First-principles data

DD-r2SCAN gives the hydrogen–silicon complex (H_i–Si_C) in 4H-SiC [P63mc, no. 186] (on the hexagonal site of C, net spin 1 μB at charge 0 and 0 μB at charge -1, in a metastable form at charge -1) (remark: one charge is never the lowest (negative U); such barriers missed their lab check, and real ones can be far lower) a classical electron capture barrier at charge 0 from the configuration coordinate diagram of 0.38 eV, a Marcus barrier for conduction-band electron capture by the 0 charge state of 0.15 eV, a classical hole capture barrier at charge -1 from the configuration coordinate diagram of 1.16 eV and a nonradiative hole capture barrier in the Marcus approximation, charge state -1 before capture of 0.34 eV.